Simulation summary

FeO₄Rb₂Ti (Cmc2₁, No. 36) | r²SCAN+U (remark: the magnetic order is undecided) | total magnetic moment per atom 0.00 μB per atom
BaF₄Pd (P4₂/mmc, No. 131) | hybrid DFT (HSE06) | calculated min. direct gap 2.85 eV